Simulation summary

Eu2Cu2SiGe [P-6m2], on the lattice of Ca2Cu2SiGe by hybrid DFT (HSE06) (remark: doubtful: it relaxed to a cell whose proportions differ from the given one's by over 8%) → calculated band gap E_g 0.00 eV
Ga3AlSb3As [Pm] by LAK → calculated band gap E_g 0.20 eV
Ru2CuAl3 [P4/mmm] by DFT-PBEsol → calculated band gap E_g 0.00 eV
wurtzite beryllium oxide [P6_3mc], +2% uniaxial deformation along [1-100] by r²SCAN+D3(BJ) → calculated band gap E_g 8.49 eV [experiment: unstrained BeO (wurtzite, P63mc): band gap 10.59 eV]
Ti3NiPd2Ge3 [Amm2], uniaxial strain ∥ [100]: +4.5%, transverse dimensions constant by hybrid DFT (HSE06) → calculated band gap E_g 0.00 eV
Ga3Al2BAs6 [P3m1], (0001) biaxial strain, ε_∥ = +1.6%, ε_⊥ = 0 by M11-L → calculated band gap E_g 0.31 eV
RaNiBr6 [R-3m] by LDA (VWN) → calculated band gap E_g 0.00 eV
BaSrV2O7 [C2] by revM06 → calculated band gap E_g 7.06 eV
HfTaNbC3 [Imm2], -0.5% uniaxial strain along [100] by DFT (LDA) → calculated band gap E_g 0.00 eV
Ca2LaNbO6 [C2/m] by hybrid DFT (HSE06) → calculated band gap E_g 4.47 eV
CsKH2I4 [I422] by MS0 → calculated band gap E_g 4.16 eV
Ta (tantalum) [Im-3m], (111) biaxial strain, ε = -1% by r²SCAN+SOC → calculated band gap E_g 0.00 eV [experiment: unstrained Ta (Im-3m): band gap 0 eV (a metal, no gap)]